Compound  Case  Method  Remark  Coverage-induced shift of the transition-state energy from its clean-surface value, both relative to the gas phase [eV]
reaction of adsorbed BH$_{3}$ with adsorbed F to give adsorbed BH$_{2}$ and adsorbed HF on Mo(321) pre-covered with 10.8 F atoms per nm²  1.11 nm² surface supercell  RPBE//rev-vdW-DF2  it binds differently on the clean surface  2.17
the reaction Rh(Me-amd)(CO)2* + H* → Rh(CO)2* + HMe-amd* on Rh(111) precovered with 10.2 H per nm²  1.57 nm² cell, HMe-amd: N,N'-dimethylacetamidine, Me-amd: N,N'-dimethylacetamidinate  RPBE//rev-vdW-DF2  the barrier may be far too high, as the path may not begin at the reactant's lowest pose; DFT didn't follow the whole path; the clean surface's cell may differ in width  0.47